Within r²SCAN+rVV10, lone manganese adatom on suspended monolayer 1H-MoTe$_{2}$ with one oxygen dopant replacing an Te atom of the upper face (adsorbed from below) (remark: this method missed its lab check) is found to have a signed height from the midplane of the layer, positive above of -3.56 Å.
The reaction GeCl2(g) + H* → GeHCl2* (insertion in a surface bond) at a surface Ge atom next to Si on H-terminated Si(001)-(2×1) (lateral cell size 2.36 nm²) was studied in transition-state theory on HSE06-D3(BJ)//r²SCAN+rVV10 (remark: not checked against measurements), where its log10(k/s⁻¹) from the adsorbed state at 800 °C equals 6.7 and its log10(k/s⁻¹) from the adsorbed state at 1000 °C equals 7.6.
Within HSE06-D3(BJ)//r²SCAN+rVV10, the reaction OH* + PhPO3H2 → C6H6O3P* + H2O (with further changes of bonds; PhPO3H2 = phenylphosphonic acid) on amorphous HfO$_{2}$ film surface with an areal OH density of 6.7/nm² (slab cell with a surface area of 1.19 nm²) (remark: not checked against measurements; one patch of a glass that a learned potential made; the gaseous product is hardly bound there) is found to have an energy of the adsorbed products relative to the separated reactants of -2.16 eV.
the gas-phase silylation Ir(acac)(CO)2 + SiHCl3 → Ir(SiCl3)(CO)2 + Hacac (Hacac: acetylacetone (enol), acac: acetylacetonate) was studied in ωB97M-V//ωB97X-D3(BJ), where its κ$_{Eck}$ at 100 °C for the highest-lying TS equals 1, its κ$_{Eck}$ at 200 °C for the highest-lying TS equals 1, its κ$_{Eck}$ at 300 °C for the highest-lying TS equals 1 and its κ$_{Eck}$ at 400 °C for the highest-lying TS equals 1.
Within r2SCAN, a random zinc-blende In0.75Al0.25P alloy is found to have an a of 5.793 Å, an average Al-P bond length, d$_{avg}$ of 2.394 Å and an average In-P bond length, d$_{avg}$ of 2.549 Å.
MoO(CH$_{3}$)Cl$_{2}$(ads) → MoOCl$_{2}$(ads) + CH$_{3}$(ads) on Mo(110) was studied in optB88-vdW//rev-vdW-DF2 (remark: this method puts whole depositions too far uphill; a bond is so stretched that an adsorbate may be little more than its pieces), where its ΔE$_{rxn}$ (species adsorbed separately) equals -0.39 eV.
Within r²SCAN with semicore states, an In atom (bonded to 5 O at 2.06 to 2.41 Å) in amorphous multicomponent oxide with In, Ga and Zn cations in a mole ratio of 10:1:1 (pristine, quenched model 2) (remark: such values missed their lab check, which had only other elements; a learned potential made the glass) is found to have a quadrupole coupling constant C_Q of ¹¹⁵In of 183 MHz.
Within LAK ΔSCF on r²SCAN geometries, an O atom (neighbours Ga at 1.82 Å (which has 4 O), Ga at 1.88 Å (4 O), In at 2.28 Å (6 O); 2.59 Å from the defect) at an O vacancy (charge 0; the missing O was bonded to 2 In and 1 Ga; nearest metals In at 1.7 Å, In at 2.1 Å, Ga at 2.4 Å, Ga at 3.1 Å and Ga at 3.4 Å) in amorphous InGaZnO4 (cooled at 270 K/ps) (remark: not checked against measurements; a learned potential made the glass; the structure isn't a minimum in HSE06) is found to have a core-electron binding energy shift ΔCEBE of O 1s from the O mean in the defect-free film of 0.71 eV.
Within transition-state theory on optB88-vdW//r²SCAN+rVV10 (no better than guessing on published processes), the initial uptake of tetrakis(dimethylamido)hafnium after the inhibitor trimethoxy(propyl)silane (100 Pa; a layer with a one-molecule gap in each cell wherever it stays) on TiN(111) with a full O layer on the sites of the next N layer and one third of the O terminated by H, versus amorphous HfO$_{2}$ (6.7 OH/nm²) (gas-phase precursor at a pressure of 10 Pa) (remark: r2SCAN+rVV10 missed its lab check on sticking probabilities; first steps on ideal surfaces, not a film's selectivity; one patch of a glass that a learned potential made; the limits are for a further step that takes 1 s or no time; this approach missed its lab check on selectivity; uptake on oxidised TiN may be too high) is found to have a lower end of the estimated range of log10 of the oxidised TiN versus HfO$_{2}$ uptake-rate ratio at 150 °C of 2.5 and an upper limit of log10 of the uptake rate on oxidized TiN over that on HfO$_{2}$ at 150 °C of 7.7.
Within HSE06 ΔSCF on r²SCAN+rVV10 geometries, a C atom (in a molecule with no bond to the surface; bonded to H and 2 C; one of 2 alike) of intact adsorbed pyrrole on (101) surface of α-cristobalite SiO$_{2}$ with a single-silanol density of 4.9 nm⁻² (coverage = 0.61/nm2) (remark: its lab check passed, but had no case like this) is found to have a C 1s core ionization energy (relative to the vacuum level of the surface with no adsorbate, calibrated using one experimental peak) of 289.93 eV.
wurtzite GaN with Lu on 33.3% of the cation sites ((0001) film at +1% biaxial strain, one quasi-random Ga32Lu16N48 cell, single domain) was studied in PBEsol (remark: not checked against measurements), where its elastic modulus C11 equals 241 GPa, its elastic modulus C12 equals 121 GPa, its elastic modulus C13 equals 113 GPa, its elastic modulus C33 equals 197 GPa and its elastic modulus C44 equals 71 GPa.
a single N-for-O substitution in an amorphous oxide with cation composition In:Ga:Zn = 1:4:1 (mean of the values at the individual sites) was studied in r2SCAN (remark: a learned potential made the glass; not checked against measurements, and a related check on crystals missed), where its transition level ε(-/+) measured from the VBM equals 0.92 eV.
Within HSE06, near-interfacial V_O defect with one H atom added, a-Al$_{2}$O$_{3}$ on a-In$_{3}$GaZn$_{2}$O$_{8}$ (within non-crystalline In$_{3}$GaZn$_{2}$O$_{8}$, 6.7 Å from interface no. 2) (remark: one site in one model; the passivant doesn't stay bonded at the defect) is found to have a spin-only total magnetic moment of the supercell, charge state +3 of 0.00 μ_B, a length of the shortest bond formed by the H atom, with O, charge state +3 of 0.996 Å and an IAO charge on the hydrogen atom (q = +3) of 0.38 e.
Within HSE06, Re on Zr's site in monoclinic ZrO2 in P21/c (in its lowest form at each charge) (remark: not checked against measurements) is found to have a V$_{rel}$ (q = 0) of -1.0 Å3.
Within transition-state theory on ωB97M-V//r²SCAN+rVV10, the reaction SiH2* → Si* + H2(g) (elimination from an adsorbed fragment; the group's H leaves with one of its own H atoms) bridging neighbouring atoms of two dimers in one row (Si and Si) on otherwise H-terminated Si(001)-(2×1) (lateral cell area of 2.36 nm²) (remark: not checked against measurements) is found to have a log10(k/s⁻¹) at 400 °C of -1.4, a log10(k/s⁻¹) at 600 °C of 2.0, a log10(k/s⁻¹) at 800 °C of 4.2 and a log10(k/s⁻¹) at 1000 °C of 5.7.
The etch step (*N)2(*NH)SiF + CH3F(g) → (*N)2SiF2 + *NH(CH3) (CH3F breaking the Si-N back bond (to *NH)) on β-phase Si$_{3}$N$_{4}$ (0001) surface functionalized with fluorine at 6.0 atoms/nm² and NH at 6.0 groups/nm² (1.50 nm² slab model) was studied in rev-vdW-DF2//r²SCAN+rVV10 (remark: not checked against measurements), where its energy of adsorption before reaction (negative = favourable) equals -0.34 eV and its energy change on forming the product from the separated reactants equals 2.00 eV.